DFT results

Compound  Space group  Case  Theory  Lowest ω<sub>opt</sub>(Γ) (< 0 if imaginary) [cm⁻¹]
Ga<sub>2</sub>Al<sub>2</sub>As<sub>3</sub>Sb  R3m, #160  -  GFN1-xTB (tight binding)  12.70
C<sub>10</sub>H<sub>10</sub>Cl<sub>2</sub>CdN<sub>6</sub>O<sub>2</sub>  P-1, #2  under an applied pressure of 2 GPa  PET-OMat-S+D3(BJ) (machine-learned potential)  33.35
Nb<sub>4</sub>Ni  Fmmm, #69  -  SevenNet-0 (machine-learned potential)  57.28
C<sub>12</sub>H<sub>6</sub>Se<sub>6</sub>  C2/c, #15  under an applied pressure of 6 GPa  PET-OMat-S+D3(BJ) (machine-learned potential)  44.45